Crystal	Case	Functional	Remark	Result
C2H4 adsorbed on bare monoclinic HfO2(001)	coverage 0.95 per nm², intact	HSE06-D3//r2SCAN+rVV10	the surface is metastable, as it has a lower form; a bond of the surface opens	E_ads (negative for stable adsorption) -1.42 eV
HCHO* dissociation to HCO* + H* on CH2CHCH2/Mo(110) with 2.7 CH2CHCH2 species/nm²	1.12 nm² cell	RPBE//rev-vdW-DF2	not checked against measurements	energy of reaction with all species adsorbed separately -0.59 eV
reaction NH* → H* + N* on Al/Ni-terminated NiAl(110) precovered with 7.5 Al(CH3) per nm²	0.94 nm² cell	harmonic transition-state theory on RPBE//rev-vdW-DF2	the barrier may be too high, as the path starts above the reactants' lowest state; the surface itself rearranges; the layer rearranges into a higher form than its reference, and a lower one may exist	log10 of the reverse rate constant in s⁻¹ at 300 °C, per site at unit coverages -3.9
β-Si3N4(0001) at 6.0 Si-H/nm² plus 6.0 NH/nm²	etch step (*N)2(*NH)SiH + HCl(g) → (*N)2(*NH)SiCl + H2(g) (HCl replacing H), 1.50 nm² cell	r2SCAN+rVV10	-	vacuum-aligned HOMO level of the starting slab -5.15 eV; E_LUMO (slab, before reaction, vs. vacuum) -0.63 eV; change in outward dipole moment per cell from the initial surface to the transition state -0.56 e Å
amorphous WO3	one He atom, at one cell's lowest site, centred 3.6 Å from the nearest atom of the undisturbed glass, closest contact He to O 3.58 Å	r2SCAN+rVV10	not checked against measurements; a learned potential made the glass; bonds of the glass change; its cells are open ones, with large voids; counted from a lower form of the glass	insertion energy (from the gas phase, negative when bound) -0.01 eV; zero-point vibrational energy (ZPVE) correction to the solution energy 0.01 eV
amorphous phase of In-Ga-Zn-O with 5:1:6 cation stoichiometry	Zn atom (bonded to 4 O; 2.59 Å from the defect) at an O vacancy with one H 3.7 Å away (charge -1; as H on metal; the missing O was bonded to 2 In and 2 Zn; the metals nearest to the vacant site are Zn at 1.8 Å, In at 2.0 Å, Zn at 2.3 Å, In at 2.7 Å and In at 3.4 Å)	r2SCAN	not checked against measurements; a learned potential made the glass; it may ionize in a larger cell; metals trap two of the electrons, and in HSE06 such forms are almost never as stable as charge +1; without the cell's charged background, about 0.2 eV higher per unit of positive charge; with the core hole its sign may differ	initial-state Zn 1s core-level shift (CLS) from the mean Zn binding energy in the defect-free film -0.03 eV; Zn 1s binding energy shift in the initial-state approximation, relative to the same atom without the defect 0.09 eV
vacant N site close to the coherent, pseudomorphic Al0.5Ga0.5N/GaN(0001) interface	6.1 Å into the GaN from interface 2, the N face, (000-1), of GaN against Al0.5Ga0.5N, at a site bonded to 4 Ga	HSE06	one site in one model	net magnetic moment (spin only) in charge state +2 1 μ_B; nearest Ga–Ga spacing across the vacancy for q = +2 3.50 angstrom; largest atomic Hirshfeld spin population, on Ga, charge state +2 0.15 μ_B
4H-SiC (P63mc) with Ti on 6.25% of the C sites (3.0×10²¹ cm⁻³)	periodic array of neutral dopants, site beside 4 Si (quasi-cubic), at the undoped r2SCAN lattice, site symmetry m, no spin-orbit coupling	r2SCAN	not checked against measurements; the structure may be peculiar to so small a cell; the conduction band edge is ill-defined	doping-induced energy shift of the fourth-lowest CBM-derived level 0.736 eV; spectral weight of the fourth-lowest level into which the conduction band edge splits 7 %
parallel GaSe-type AlSe/ZrS2 heterobilayer (AlSe on top) in AbC/AbbA stacking	sites lettered from the bottom, anions in capitals, strained to a common lattice	rev-vdW-DF2	not checked against measurements	valence band edge E_v relative to the vacuum above the top surface -6.023 eV; E_CBM w.r.t. the vacuum above the top surface -5.327 eV
the reaction SiHCl3* → SiCl3* + H* on Cu(111)	-	RPBE//rev-vdW-DF2	the reactant is unbound in this method, so this means little	activation energy (E_a) relative to the adsorbed reactant state 0.51 eV
amorphous Ga-Zn-O with Ga:Zn = 1:5	O atom (bonded to 4 Zn; 3.13 Å from the defect) at an O vacancy holding two H (charge 0; as two H on metals; the missing O was bonded to 1 Ga and 3 Zn; nearest metals Ga at 1.6 Å, Zn at 2.1 Å, Zn at 2.2 Å, Zn at 3.0 Å and Zn at 3.5 Å)	r2SCAN	not checked against measurements; a learned potential made the glass; includes a lasting rearrangement of the glass; with the core hole its sign may differ	initial-state O 1s core-level shift (CLS) from the mean O binding energy in the defect-free film 0.42 eV; O 1s binding energy shift in the initial-state approximation, relative to the same atom without the defect 0.06 eV
aqueous [Ba(C2H6O7P2)(H2O)7]	tricapped trigonal prismatic, singlet, ligand bound by 2 phosphoryl O, protonated at alcohol O and phosphoryl O ×2; ligand, in any protonation state: 1-hydroxyethane-1,1-diphosphonate	B3LYP-D4/C-PCM with no outer waters	-	d_min(Ba–Ophosphoryl) 2.699 angstrom; longest bond from Ba to a ligand phosphoryl O 2.821 angstrom; d_min(Ba–OH2) 2.844 angstrom; d_max(Ba–OH2) 2.981 angstrom
the aqueous cleavage of the Ga-N bond of GaCl2(H2O)-NH2 (a cluster model of GaN) by H3PO4	3 further explicit waters, etchant at 1 mol/L, a path on which the metal first binds the new group	ωB97M-V/SMD//B3LYP-D4	this method missed its lab check; includes the metal's uptake of water; the metal may hold too few waters	G(reactant complex) − G(separated reactants) at 25 °C 4.9 kJ mol⁻¹; Gibbs free energy of the intermediate (bond intact, new non-water ligand on the metal) relative to the separated reactants at 25 °C -11.6 kJ mol⁻¹; ΔG(isolated reactants → transition state 2) for cleavage of the Ga–N bond at 25 °C 39.0 kJ mol⁻¹
SiH3CH3 adsorbed on the silicon-terminated (112) face of tetragonal MoSi2 already covered with 19.4 molybdenum atoms per square nanometer	1.24 nm² cell	optB88-vdW//rev-vdW-DF2	the same calculation in rev-vdW-DF2 missed its lab check on clean surfaces; an adsorbed state may be short-lived; it may split as it lands	adsorption energy (negative values indicate binding) -2.08 eV
amorphous HfO2 sandwiched between TiN(001) electrodes	Ti atom (bonded to 5 N at 2.03 to 2.12 Å; 2.2 Å from the defect's centre; 2.1 Å into the electrode from the electrode's other outer plane) at an N vacancy (4.2 Å into the electrode from the electrode's outer plane) in a stack	r2SCAN	one small model of the interface; the stack has a lower, rebuilt form	Bader atomic charge Q_B(Ti) in the electronic ground state 1.56 e
amorphous InGaZnO4 generated with a cooling rate of 270 K/ps	In atom (bonded to 4 O; to 5 O without the defect; 1.77 Å from the defect) at an O vacancy with one H 3.5 Å away (charge -1; as H on metal; the missing O was bonded to 1 In and 3 Zn; the metals nearest to the vacant site are In at 1.6 Å, In at 1.8 Å, Zn at 2.0 Å, Zn at 3.6 Å and In at 3.9 Å)	r2SCAN	not checked against measurements; a learned potential made the glass; metals trap two of the electrons, and in HSE06 such forms are almost never as stable as charge +1; includes a lasting rearrangement of the glass; without the cell's charged background, about 0.2 eV higher per unit of positive charge; with the core hole its sign may differ	initial-state In 1s core-level shift (CLS) from the mean In binding energy in the defect-free film 0.83 eV; In 1s binding energy shift in the initial-state approximation, relative to the same atom without the defect 0.72 eV
c-CH2CH2CHCHCH/Rh(100)	-	rev-vdW-DF2	-	shortest adsorbate-to-substrate C–Rh bond distance 2.12 angstrom; largest C-C bond length inside the adsorbate 1.55 angstrom
(V_N + 2F) defect near the interface of Al2O3 with the GaN(0001) substrate	0.9 Å into the GaN from interface 2, the N face, (000-1), of GaN against Al2O3	r2SCAN	one site in one model; a lower state of another sort isn't counted; includes a wider rearrangement of the stack; its depth differs with its charge; not checked against measurements	E_b relative to 2 isolated F atoms (E_b > 0 if bound), E_F at the valence band maximum of GaN 9.00 eV
pristine Ir(111)	O atom (in C2CoNO3; bonded to C; O-C 1.14 Å) of reacted Co(CO)3(NO) (split into C2CoNO3 (on Ir) and CO (on Ir)), coverage 0.98 per nm²	PBEsol ΔSCF on r2SCAN+rVV10 geometries	its lab check passed, but had no case like this; other products may be lower; a charge-transfer final state, so the main line may lie higher	O 1s binding energy (referenced to the Fermi level, calibrated to one measured line) 532.18 eV
N_O defect near the interface of SiO2 with the polar faces of Al0.25Ga0.75N	2.5 Å into the amorphous SiO2 from interface 2, the N face, (000-1), of Al0.25Ga0.75N against SiO2, at a site bonded to 2 Si	TASK	one site in one model; includes a wider rearrangement of the stack; not converged with the cell's size; the same calculation in HSE06 missed its lab check	ε(+3/+2) − E_VBM, Al0.25Ga0.75N 0.52 eV; ε(+2/+1) − E_VBM, Al0.25Ga0.75N 0.19 eV
initially bare Si(100), with buckled dimers (p(2×2)), then modified (added HBr: 6.8 per nm²)	recoil ejection of SiHBr2 from the surface, kick along the outward normal to the group SiHBr2 as a whole, which has 1 Si-Si bond to the surface and whose Si lies 1.29 Å below the highest atom, 1.18 nm² cell at 0 K	r2SCAN	Bader's method divides the host's own bonds unreliably	q_Bader of the kicked Si (before the kick) 1.83 e; mean Bader charge on the bonded Si neighbors before the kick 0.56 e
wurtzite zinc oxide	sulfur in an interstitial position (S_i), in the lowest form on its migration path	HSE06	a rival form or path lies close; not checked against measurements	lowest principal elastic dipole moment at charge 0 (positive sign: defect expands the lattice) 14.8 eV; second-largest principal component of the elastic dipole tensor for charge state 0 (positive if the defect expands the lattice) 15.8 eV; highest principal component of the elastic dipole tensor, P_max (charge state 0, positive for expansion of the host) 19.2 eV
Ti-doped polar orthorhombic ZrO2 (Pca2₁) with Ti on 12.5% of cation sites	(111) film at -2% biaxial strain, one quasi-random Zr28Ti4O64 cell, uniform polarization reversal with the polar and spacer layers swapping roles	LDA	not checked against measurements	ferroelectric switching barrier 34.2 meV per formula unit; energy of the polarization-reversed state with respect to the starting state, for a fixed dopant arrangement -0.1 meV per formula unit; switched charge density along c divided by two (P_s) 63.4 μC/cm²
bare InP(111)A(2×2) slab	neutral Sb atom on P's site, 1.80 nm² cell	ωB97M-V//r2SCAN+rVV10	r2SCAN+rVV10 missed its lab check	energy change on moving the atom from the sixth atomic layer to a fourfold second-layer site, negative if favourable -0.32 eV; segregation energy from layer 6 to a threefold site in layer 2, negative if favored -0.49 eV; segregation energy from layer 6 to layer 4, negative if favorable -0.13 eV